First-principles data

Task: estimate the PW6B95-D3(BJ)//ωB97X-D3(BJ) result for the reactant complex of the gas-phase reaction Mo(cyclo[CH2CHCHCHCHCHCH])(CO)2 + Si(OH)(NH2)3 → MoH(cyclo[CH2CHCHCHCHCHCH])(OSi(NH2)3)(CO)2 (singlet; second reactant: a molecular model of a silanol on nitride; surface modeled: silicon nitride) (remark: not checked against measurements).
Answer: 298 K enthalpy referenced to the isolated reactants -116.1 kJ mol⁻¹

Q: What does PBE0-D3(BJ)//ωB97X-D3(BJ) (ωB97X-V for some structures) give for the reactant complex of the gas-phase oxidative addition MoCp(CO)(NO) + CH3OH → MoH(CH3O)Cp(CO)(NO) (multiplicity: singlet) (remark: not checked against measurements)?
A: The 298 K enthalpy referenced to the isolated reactants is -103.1 kJ mol⁻¹.

Q: What does PW6B95-D3(BJ)//ωB97X-D3(BJ) give for the reactant complex of the gas-phase ligand exchange Ru(CH3)Cp(CO)2 + AlH3 → RuHCp(CO)2 + AlH2(CH3) (multiplicity: singlet) (remark: not checked against measurements)?
A: The 298 K enthalpy referenced to the isolated reactants is -31.1 kJ mol⁻¹.

Q: What does ωB97M-V//ωB97X-D3(BJ) give for the product complex (PC) for the abstraction TaCl$_5$(g) + SiH$_3$(g) → TaCl$_4$(g) + SiH$_3$Cl(g) (doublet spin state) (remark: not checked against measurements; strong spin-orbit coupling is left out)?
A: The 298 K enthalpy referenced to the isolated reactants is -141.3 kJ mol⁻¹.